Simulation summary

HSE gives N on O's site near the interface of amorphous HfO2 on amorphous SiO2 (1.3 Å into the amorphous HfO2 from interface 1, at a site bonded to 3 Hf) (remark: one site in one model; this method missed its lab check) an isotropic HFCC (14N) of the atom with the largest spin population, charge state +2 of 28.1 MHz.
HSE06 on r2SCAN geometries predicts that an O atom (bonded to 4 Zn; 3.88 Å from the defect) at interstitial H (charge +1; as a hydroxyl; nearest metals Zn at 2.4 Å, Zn at 2.6 Å, Zn at 3.1 Å, Ga at 3.1 Å and Zn at 3.1 Å) in amorphous gallium-zinc oxide (1:5 Ga:Zn) (remark: such values missed their lab check; a learned potential made the glass) has a NQCC C_Q for ¹⁷O of 3.65 MHz.
r²SCAN predicts that Sn on Ga's site next to interstitial N in wurtzite GaN in P63mc (charge 0, C1 but nearly Cs symmetry, local vibrational mode: the 2nd highest of 4) has a squared amplitude of the normalized mass-weighted eigenvector on one N atom at a distance of 1.57 Å from the defect N of 0.40, a KE(defect N)/KE(mode) of 0.36, a kinetic energy fraction of the mode localized on a Ga neighbor at 1.83 Å from the defect N of 0.03 and an angle between the c axis and the displacement of the defect N atom of 54 deg.
r²SCAN gives an O atom (bonded to 2 Ga and 1 Zn; 2.59 Å from the defect) at interstitial H (charge -1; as H on metal; nearest metals Zn at 1.6 Å, Zn at 1.6 Å, Ga at 2.7 Å, Ga at 3.0 Å and Ga at 3.4 Å) in amorphous gallium-zinc oxide (1:1 Ga:Zn) (remark: such values missed their lab check; a learned potential made the glass; usually not the lowest form at this charge; includes a lasting rearrangement of the glass) a NQCC C_Q for ¹⁷O of 5.96 MHz and an electric field gradient asymmetry parameter of 0.26.
PBEsol ΔSCF on r2SCAN+rVV10 geometries gives a surface O atom (bonded to Hf, and to W of the adsorbate; 1.2 Å above the adsorbate-free surface's top heavy atom) beside reacted WCl6 (split into Cl5W (on Hf and O) and Cl (on Hf)) on bare monoclinic HfO2(-111) (coverage 0.76 per nm²) (remark: its lab check passed, but had no case like this; other products may be lower; less sure, as electrons probably drifted into a level that the hole pulls down) a binding energy Eb of the oxygen 1s level with respect to the vacuum level of the surface without adsorbates (calibrated to one measured line) of 536.77 eV and a ΔBE(O 1s) vs. the substrate peak of 1.12 eV.
HSE predicts that Tc on Si's site in 4H-SiC in P63mc (4H polytype, charge 0, spin 1/2, on the quasi-cubic site of Si, about C1 symmetry, nucleus: Si with 4 C at 1.87 to 1.89 Å, 3.12 Å from the atom with the most spin) (remark: the isotropic part lacks core polarization) has a ²⁹Si HFC Axx (principal value of smallest magnitude) of -33.0 MHz, an intermediate-magnitude principal value of the ²⁹Si hyperfine tensor of -33.2 MHz and a largest-magnitude principal value of the ²⁹Si hyperfine tensor of -42.3 MHz.
optB88-vdW//rev-vdW-DF2 predicts that the cleavage of CH2CNH* into CH2CN* and H* on Al/Cu-terminated η2-CuAl(001) (setting with b shortest and a longest) (remark: the same calculation in rev-vdW-DF2 missed its lab check) has an activation barrier relative to the adsorbed reactant of 1.52 eV and an ETS − E(gas-phase reactant) of -1.41 eV.
rev-vdW-DF2//r2SCAN+rVV10 gives fluorinated MgO(111) holding 13.1 bridging F and 8.7 adsorbed HF, both per nm² (0.92 nm² cell) (remark: a rebuilt layer, which a real surface needn't reach) a vacuum-level shift ΔE_vac from the unmodified surface, with the slab-interior potential as reference of -1.35 eV.
rev-vdW-DF2 predicts that the reaction WCl5(g) + 5/3 NH3(g) → W(s) + 5/6 N2(g) + 5 HCl(g), per W atom deposited (remark: this method missed its lab check, putting depositions too far uphill) has a reaction energy (electronic) of 2.11 eV, a ΔG at 200 °C with each gas at 1 bar of -0.31 eV, a ΔG at 300 °C with each gas at 1 bar of -0.71 eV and a ΔG at 400 °C with each gas at 1 bar of -1.12 eV.
r²SCAN predicts that a Si₂Ge≡Ge• centre near the SiO2/relaxed Si0.5Ge0.5(001) interface (0.9 Å into the Si0.5Ge0.5 from interface 1, total charge +1, reaction: Ge-H → bare Ge + H in a nearby bond) (remark: one path at one site in one model; the products have a lower arrangement; only H's modes are counted, with one too many at the saddle; the same calculation in HSE06 missed its lab check) has a ZPE(TS) − ZPE(initial state), H isotope of -0.037 eV, a zero-point energy contribution to the forward reaction barrier for deuterium of -0.026 eV, a ΔZPE‡_rev (H) of -0.038 eV, a zero-point contribution to the barrier of the back reaction with deuterium of -0.027 eV, a change in reaction energy due to zero-point energy, for hydrogen of 0.000 eV and a ZPE(final state) − ZPE(initial state), D isotope of 0.000 eV.
RPBE//rev-vdW-DF2 gives the reaction Zr(N(CH3)2)3Cp(g) + 2 SiH4(g) → ZrSi2(s) + 3 CH3NCH2(g) + 5/2 C2H4(g) + 3 H2(g) (remark: this method missed its lab check, putting depositions too far uphill) a reaction energy (electronic) of 2.71 eV, a ΔG at 200 °C with each gas at 1 bar of -1.32 eV, a ΔG at 300 °C with each gas at 1 bar of -2.09 eV and a ΔG at 400 °C with each gas at 1 bar of -2.88 eV.
optB88-vdW on rev-vdW-DF2 geometries predicts that an ordered monolayer of the sulfonic acid C6H6O3S (R-SO3H → RSO3* + H*, R = phenyl, H* on a surface anion) on pristine (001) facet of monoclinic-phase ZrO2 (3.73 molecules per nm², 1 per cell) (remark: not checked against measurements; the surface may rebuild to a lower form; includes a rearrangement of the surface) has a per-molecule reaction energy ΔEr (from the uncoated surface and gaseous reactant, ΔEr < 0 favorable) of -3.05 eV.